Calculated properties

| Formula | Space group | Method | Result | expt. |
|---|---|---|---|---|
| Mo<sub>2</sub>Tc<sub>2</sub>Ti<sub>2</sub>V | R-3m | r²SCAN | density 8.56 g/cm³; cohesive energy 5.77 eV/atom; states at Fermi level 0.519 per eV per atom | - |
| Bi<sub>30</sub>CaS<sub>8</sub>Se<sub>40</sub>Tc | P1 | r2SCAN+rVV10 | density 6.92 g/cm³; energy above competing phases 105 meV/atom; cohesive energy 3.12 eV/atom | - |
| Ta2AuB | Cmcm | r²SCAN | density 16.49 g/cm³; cohesive energy 6.82 eV/atom; states at Fermi level 0.476 per eV per atom | - |
| pyrochlore tungstic oxide | - | r²SCAN | density 5.73 g/cm³; energy above competing phases 50 meV/atom; cohesive energy 6.39 eV/atom | WO3 (P21/c): density = 7.16 g/cm³, cohesive energy = 2439.8 kJ/mol (atomisation enthalpy at 298 K) |
| Li4Mn3Si2 | Pm | GGA-PBEsol | density 3.35 g/cm³; energy above competing phases 384 meV/atom; states at Fermi level 0.83 per eV per atom | - |
| Ca<sub>2</sub>N<sub>3</sub>Pa | C2/c | r²SCAN | density 6.43 g/cm³; energy above competing phases 8 meV/atom; cohesive energy 5.82 eV/atom | - |
| AsGeNi<sub>6</sub>P | P-62c | r²SCAN | density 8.43 g/cm³; cohesive energy 4.58 eV/atom; states at Fermi level 0.556 per eV per atom | - |
| Ti6Sn2H | I4/mmm | r²SCAN | density 6.02 g/cm³; energy above competing phases 10 meV/atom; cohesive energy 4.49 eV/atom; states at Fermi level 0.69 per eV per atom | - |
| GaCl<sub>3</sub> (gallium(III) chloride) | P-31m | r2SCAN+rVV10 | density 3.18 g/cm³; energy above competing phases -259 meV/atom; cohesive energy 3.11 eV/atom | GaCl3 (phase not stated): density = 2.47 g/cm³ (solid), cohesive energy = 2.97 eV per atom (heats of formation) |
| CoNi3Pt2 | P2/m | r²SCAN | density 13.85 g/cm³; energy above competing phases 34 meV/atom; cohesive energy 5.09 eV/atom; states at Fermi level 0.82 per eV per atom | - |
| CoSc<sub>6</sub>Te<sub>2</sub> | P-62m | r2SCAN+rVV10 | density 5.03 g/cm³; energy above competing phases -7 meV/atom; cohesive energy 4.63 eV/atom; states at Fermi level 0.95 per eV per atom | - |
| Ag<sub>2</sub>CsS<sub>4</sub>V | Ama2 | r2SCAN+rVV10 | density 4.13 g/cm³; energy above competing phases -2 meV/atom; cohesive energy 3.86 eV/atom | - |